DFT results

Er3AsS2 (Immm, no. 71)
functional: r2SCAN, with independent particles
extinction coefficient κ of the film at a wavelength of 248 nm: 1.26
refractive index n of the film at 248 nm: 2.44

Co4CuSe8 (F-43m, no. 216)
functional: r2SCAN, with independent particles
extinction coefficient κ of the film at a wavelength of 248 nm: 1.40
refractive index n of the film at 248 nm: 1.61

FeGeO3 clinopyroxene (C2/c)
functional: r2SCAN+U with the gap of HSE06, with independent particles
extinction coefficient κ of the film at a wavelength of 248 nm: 0.27
refractive index n of the film at 248 nm: 2.23

In5La (Immm, no. 71)
functional: r2SCAN, with independent particles
extinction coefficient κ of the film at a wavelength of 248 nm: 2.46
refractive index n of the film at 248 nm: 0.87

La3ZnO6 (Cmc21)
functional: r2SCAN, with independent particles
extinction coefficient κ of the film at a wavelength of 248 nm: 0.10
refractive index n of the film at 248 nm: 2.43

V3ZrO9 (Cc, no. 9)
functional: r2SCAN+U with the gap of HSE06, with independent particles
extinction coefficient κ of the film at a wavelength of 248 nm: 0.76
refractive index n of the film at 248 nm: 2.74

Bi4Tl7Cs3 (Immm, no. 71)
functional: r2SCAN+rVV10, with independent particles
extinction coefficient κ of the film at a wavelength of 248 nm: 1.92
refractive index n of the film at 248 nm: 1.06

Zr6ZnBi2 (P-62m)
functional: r2SCAN, with independent particles
extinction coefficient κ of the film at a wavelength of 248 nm: 2.15
refractive index n of the film at 248 nm: 2.03

Ni2PuGe2 (I4/mmm, no. 139)
functional: r2SCAN, with independent particles
extinction coefficient κ of the film at a wavelength of 248 nm: 1.85
refractive index n of the film at 248 nm: 2.47

Sb8Te3 (R-3m, no. 166)
functional: r2SCAN+D4, with independent particles
extinction coefficient κ of the film at a wavelength of 248 nm: 2.01
refractive index n of the film at 248 nm: 0.96

Ga3CoMg2 (Cmcm, no. 63)
functional: r2SCAN, with independent particles
extinction coefficient κ of the film at a wavelength of 248 nm: 3.09
refractive index n of the film at 248 nm: 1.20

Ti2MnZnO6 (R3, no. 146)
functional: r2SCAN+U with the gap of HSE06, with independent particles
extinction coefficient κ of the film at a wavelength of 248 nm: 0.39
refractive index n of the film at 248 nm: 2.74